When Nb$_{4}$SbSe$_{8}$ in F$\bar{4}$3m is calculated with PET-MAD-S 1.6 (machine-learned potential), the volume is 24 Å³/atom.
When a free-standing 2D crystal of NbZr$_{3}$S$_{8}$ in R$\bar{3}$m (1-layer-thick film) is calculated with rev-vdW-DF2, the work function is 5.7 eV.